DFT results

DFT (PBEsol) gives the CeGa2(11-20) surface (space group P6/mmm) (film 8.4 angstroms in thickness) a mean nearest-neighbour distance of 2.714 Å, a vertical distance between the film's topmost and bottommost nuclei of 6.615 Å and a smallest interatomic separation of 2.454 Å.

DFT (PBEsol) predicts that a slab cut parallel to the (0001) plane of cobalt metal (around 10 angstroms thick, outermost cobalt swapped out for iron) has a mean nearest-neighbour distance of 2.435 Å, a thickness excluding van der Waals radii of 8.030 Å and a distance from a substituted site to the nearest host atom in the film of 2.489 Å.

HSE06 hybrid DFT predicts that the MnSbSe2Br(001) surface (space group Pnma) (film 12.7 angstroms in thickness) (remark: not the ground state) has a mean nearest-neighbour distance of 2.604 Å, a vertical distance between the film's topmost and bottommost nuclei of 11.34 Å and a smallest interatomic separation of 2.495 Å.

r2SCAN meta-GGA gives the MgY4In3(100) surface (space group I4/mmm) (film 5.2 angstroms in thickness) a mean nearest-neighbour distance of 3.195 Å, a vertical distance between the film's topmost and bottommost nuclei of 3.012 Å and a smallest interatomic separation of 3.132 Å.

r2SCAN meta-GGA gives the (110) surface of Bi3Sb2Te2 (space group C2/m) (8.5 Å film) a mean nearest-neighbour distance of 2.886 Å, a vertical distance between the film's topmost and bottommost nuclei of 7.614 Å and a smallest interatomic separation of 2.831 Å.

HSE06+D3 gives a two-dimensional structure of ordered SnTe0.25S1.75 (space group P3m1) (1-layer-thick film) a mean nearest-neighbour distance of 2.590 Å, a thickness excluding van der Waals radii of 3.319 Å and a cell parameter a of 7.400 Å.

DFT (PBEsol) gives the (110) surface of Ca2AgN (space group Cmcm) (10.4 Å film) a mean nearest-neighbour distance of 2.395 Å, a vertical distance between the film's topmost and bottommost nuclei of 8.905 Å and a smallest interatomic separation of 2.175 Å.

r2SCAN meta-GGA gives the BaCa2Au2(110) surface (space group Cmc21) (film 8.3 angstroms in thickness) a mean nearest-neighbour distance of 3.018 Å, a vertical distance between the film's topmost and bottommost nuclei of 7.147 Å and a smallest interatomic separation of 2.887 Å.

r2SCAN meta-GGA predicts that the (110) surface of LuAu4 (space group I4/m) (14.1 Å film) has a mean nearest-neighbour distance of 2.899 Å, a vertical distance between the film's topmost and bottommost nuclei of 13.07 Å and a smallest interatomic separation of 2.860 Å.

HSE06 hybrid DFT predicts that the Ca4ZnO5(110) surface (space group I4) (film 10.4 angstroms in thickness) has a mean nearest-neighbour distance of 2.182 Å, a vertical distance between the film's topmost and bottommost nuclei of 9.192 Å and a smallest interatomic separation of 2.035 Å.

DFT (PBEsol) predicts that a slab cut parallel to the (110) plane of ScPt (around 14 angstroms thick, outermost platinum swapped out for iridium) has a mean nearest-neighbour distance of 2.731 Å, a thickness excluding van der Waals radii of 11.54 Å and a distance from a substituted site to the nearest host atom in the film of 2.601 Å.

r2SCAN meta-GGA gives the (110) surface of RuIr4Co3 (space group P4/mmm) (5.6 Å film) (remark: doubtful) a mean nearest-neighbour distance of 2.562 Å, a vertical distance between the film's topmost and bottommost nuclei of 3.687 Å and a smallest interatomic separation of 2.548 Å.